When AlIn3Sb4 [Pmm2, #25] is calculated with r2SCAN+SOC, the volume is 34 Å³/atom.

When AgCuSSiTe3Zn [P1, #1] is calculated with PET-MAD-S 1.6 (machine-learned potential), the volume is 26 Å³/atom.

We ran SevenNet-0 (machine-learned potential) on AuCu4Sc [F-43m, #216] (in the ScNi4Au lattice) and found that its lowest optical phonon at the zone centre (negative if imaginary) is 75.99 cm⁻¹.

When F6MoNaTl2 [Fm-3m, #225] (biaxially strained by +2% in the (111) plane) is calculated with PET-OMat-S (machine-learned potential) (remark: without LO-TO splitting), the highest zone-center phonon is 484 cm-1.

We ran MS-B86bl on As3SSc4 [Cmmm, #65] and found that its formation energy is -1.6 eV/atom.

When GeNiPtSi [Pmm2, #25] (under 7.5 GPa pressure) is calculated with DFT (r2SCAN) (remark: without LO-TO splitting), the highest zone-center phonon is 416 cm-1.

We ran DFT (r2SCAN) on Cl4I2Rb2Se [I4/mmm, #139] and found that its static dielectric constant is 11.

In the lab, Bi2S3 (Pnma) shows a smallest direct gap of 1.7 eV (electrodeposited film). When bismuth trisulfide [R-3c, #167] is calculated with rev-vdW-DF2, the calculated smallest direct gap is 1.358 eV.

When CO5Zr6 [P4/mmm, #123] is calculated with r2SCAN+rVV10, the volume is 13 Å³/atom.

We ran DFT (PBEsol) on hafnium zirconate [Pmn21, #31] (+3% strain along the [100] axis, no transverse cell relaxation) and found that its lowest optical phonon at the zone centre (negative if imaginary) is 78.32 cm⁻¹, its mean electronic relative permittivity is 6.033 and its long-wavelength refractive index (mean over directions) is 2.456.

When CaGaTi [P4/nmm, #129] is calculated with hybrid DFT (HSE06), the lowest optical phonon at the zone centre (negative if imaginary) is 102.8 cm⁻¹.

When Al4As3GaSb2 [R3m, #160] is calculated with DFT (r2SCAN) (remark: without LO-TO splitting), the highest zone-center phonon is 375 cm-1.

When BaF6Ta2 [P-31m, #162] is calculated with SevenNet-l3i5 (machine-learned potential), the bulk modulus is 93 GPa.

We ran hybrid DFT (HSE06) on Ta3Ti2W [Cmmm, #65] (remark: without LO-TO splitting) and found that its highest zone-center phonon is 233 cm-1.

When PbBi2TiO6 [R3] is calculated with DFT (PBEsol), the elastic Debye temperature is 183.4 K.

We ran DFT (PBEsol) on Cd3HgMg2Se6 [P3m1, #156] and found that its hole mass (harmonic mean over directions) is 0.178 m_e, its shear modulus (Hill average) is 14.96 GPa, its Young's modulus (Hill average) is 40.81 GPa, its elastic constant C11 is 75.83 GPa and its elastic constant C12 is 40.74 GPa.

When AlNbNiRu [I-4m2, #119] (under 8 GPa pressure) is calculated with DFT (r2SCAN), the density of states within about 0.2 eV of the Fermi level is 0.559 states/eV per atom and the mean Fermi velocity is 2.496 10⁵ m/s.

When CsInTe2 [C2, #5] is calculated with DFT (PBEsol), the density is 4.231 g/cm³, the mean distance to the nearest neighbour is 3.051 Å, the lattice constant b is 8.081 Å, the lattice constant c is 7.220 Å, the β of the conventional cell is 100.2 ° and the mean distance from the In site to its 4 nearest neighbours is 2.804 Å.

We ran DFT (PBEsol) on C2O6RbSc [R-3, #148] and found that its electron effective mass is 1.16 m_e.

When AlBGaP3 [P3m1, #156] is calculated with MS1, the electron effective mass is 0.42 m_e.

When SeSn4Te3 [R-3m, #166] is calculated with MACE-MPA-0 (machine-learned potential), the volume is 31 Å³/atom.

When AgSnGaF6 [P312] is calculated with DFT (PBEsol) (remark: doubtful), the hole mass (harmonic mean over directions) is 3.670 m_e.

When CdMg3S2Te2 [Pm, #6] (biaxially strained by -1.5% in the (001) plane) is calculated with hybrid DFT (HSE06), the calculated band gap is 1.8 eV.

We ran Stillinger-Weber (force field) on SeTeZn2 [P3m1, #156] (under 1 GPa pressure) (remark: without LO-TO splitting) and found that its highest zone-center phonon is 325 cm-1.